Crystal & Symmetry & Theory & Result & lab value \\
\hline
CdCO3 & Cmcm & r2SCAN & crystallographic density Dx 4.80 g/cm³; cohesive energy of the solid 4.88 eV per atom & CdCO3 (otavite, R-3c): density 5.0265 g/cm³ (X-ray) \\
CsAcSiO4 & Pnma & r2SCAN & K0 49 GPa & - \\